Simulation summary

cubic Ag<sub>3</sub>Pt (space group Pm-3m), +2.25% biaxial strain in the (001) plane by r2SCAN meta-GGA → Fermi velocity averaged over the Fermi surface 9.653 10⁵ m/s, strain energy E<sub>s</sub> 3.884 meV/atom, mean in-plane stress σ<sub>∥</sub> (positive = tensile) 1.895 GPa
LaYO3 (space group P3m1), +3% biaxial strain in the (10-10) plane by r2SCAN meta-GGA → strain energy E<sub>s</sub> 6.946 meV/atom, mean in-plane stress σ<sub>∥</sub> (positive = tensile) 2.578 GPa
cubic perovskite PbZrO<sub>3</sub> by DFT (PBEsol) → relative total energy (I4/m phase taken as zero) -9.31 meV/atom
ZrTaC2 (space group R-3m) by DFT (PBE) → a 3.236 Å, cell parameter along the c axis 15.94 Å, volumetric mass density 10.21 g/cc, mean distance to the closest neighbouring atom 2.272 Å
tetragonal LiCu<sub>4</sub>PAs<sub>2</sub> (space group P4/mmm) by DFT (PBEsol) → a 3.780 Å, cell parameter along the c axis 10.60 Å, volumetric mass density 4.845 g/cc, mean distance to the closest neighbouring atom 2.360 Å
Co2CrGa (space group Fm-3m) by AM05 → magnetic moment per atom 0.76 μB/atom; vs expt.: saturation moment per atom = 0.752 μB (spontaneous moment from magnetization)
hexagonal Sr<sub>3</sub>V<sub>7</sub>B<sub>2</sub> (space group P6<sub>3</sub>/mmc) by DFT (PBE) → atomic volume 18.5 Å³ per atom
BN, 2D sheet, +1% biaxial strain in its plane by rev-vdW-DF2 → EA 1.71 eV